Computed values

Within PBEsol on HSE06 geometries, Si on Zr's site next to interstitial H in monoclinic ZrO2 (space group P21/c) (charge 0, spin 1/2, about C1 symmetry, nucleus: O with 1 H at 1.00 Å and 3 Zr at 2.17 to 2.26 Å, 2.92 Å from the atom with the most spin) (remark: this charge is never the stable one) is found to have a ¹⁷O Fermi contact term of -61.2 MHz, an anisotropic ¹⁷O hyperfine coupling constant b (A∥ = a + 2b) of -13.1 MHz, a ¹⁷O quadrupolar coupling constant CQ of -5.20 MHz and a Voronoi atomic spin population ρ of 0.075 electrons. Within DD-PBE0 on HSE06 geometries, the magnesium-tin pair (Mg_{Hf}–Sn_{Hf}) in monoclinic hafnium oxide (space group No. 14) (charge -1, spin 1/2, about C1 symmetry, nucleus: O with 2 Hf at 1.97 to 2.06 Å and 1 Mg at 2.01 Å, 2.77 Å from the atom with the most spin) (remark: this charge is never the stable one) is found to have a ¹⁷O Fermi contact term of -4.21 MHz, an anisotropic ¹⁷O hyperfine coupling constant b (A∥ = a + 2b) of -3.72 MHz, a ¹⁷O quadrupolar coupling constant CQ of 0.81 MHz and a Voronoi atomic spin population ρ of 0.020 electrons. Within r²SCAN on HSE06 geometries, the zinc-copper pair (Zn_{Al}–Cu_{i}) in alpha-alumina (space group No. 167) (charge +1, spin 1/2, about C1 symmetry, nucleus: O with 3 Al at 1.86 to 2.07 Å, 1 Cu at 1.95 Å and 1 Zn at 2.13 Å, 1.95 Å from the atom with the most spin) (remark: in a test radical the isotropic part was over 25% off the all-electron value) is found to have a ¹⁷O Fermi contact term of -40.5 MHz and an anisotropic ¹⁷O hyperfine coupling constant b (A∥ = a + 2b) of -18.4 MHz.